Calculations on molybdenum thermal ALD on the Mo(111) surface by alternating MoO$_2$Cl$_2$ and H$_2$ pulses (doses: 10 Pa for 2 s then 100 Pa for 10 s, with 5 s purges) with a mean-field microkinetic model on rev-vdW-DF2 (worse than guessing on published processes) (remark: this model missed its lab check; no growth of Mo, with solid MoO2 favoured; that may be false, as this functional puts deposition too far uphill) yield a net Mo growth per cycle (300 °C) of 0.00 atoms/nm² and a net Mo growth per cycle (400 °C) of 0.0093 atoms/nm². Calculations on thermal ALD of Mo3Si on Si-terminated Mo3Si(110) from MoOCl4, then SiH2Cl2 (doses: 10 Pa for 2 s then 100 Pa for 10 s, with 5 s purges) with a mean-field microkinetic model on RPBE//rev-vdW-DF2 (worse than guessing on published processes) (remark: this model missed its lab check; some by-products' volatility is assumed; saturation is unsure, as dense layers rebuild the surface; etching; that may be false, as this functional puts deposition too far uphill; the amount may depend on the film's assumed reach; etching may be this functional's error) yield a net Mo growth per cycle (200 °C) of -5.0 atoms/nm², a net Si growth per cycle (200 °C) of -0.61 atoms/nm², a net Mo growth per cycle (300 °C) of -11 atoms/nm², a net Si growth per cycle (300 °C) of -3.8 atoms/nm², a net Mo growth per cycle (400 °C) of -11 atoms/nm² and a net Si growth per cycle (400 °C) of -3.8 atoms/nm². With a mean-field microkinetic model on RPBE//rev-vdW-DF2 (worse than guessing on published processes), we obtain for thermally activated (plasma-free) ALD of MoSi$_2$ on tetragonal MoSi$_2$(112) with Si termination, exposures in the order MoCl$_5$, SiHCl$_3$, H$_2$ (doses: 10 Pa for 2 s then 100 Pa for 10 s then 100 Pa for 10 s, with 5 s purges) (remark: this model missed its lab check; some by-products' volatility is assumed; saturation is unsure, as dense layers rebuild the surface; etching; that may be false, as this functional puts deposition too far uphill; the amount may depend on the film's assumed reach) a net Mo growth per cycle (200 °C) of -4.6 atoms/nm², a net Si growth per cycle (200 °C) of -9.3 atoms/nm², a net Mo growth per cycle (300 °C) of -5.0 atoms/nm², a net Si growth per cycle (300 °C) of -10 atoms/nm², a net Mo growth per cycle (400 °C) of -5.0 atoms/nm² and a net Si growth per cycle (400 °C) of -10 atoms/nm².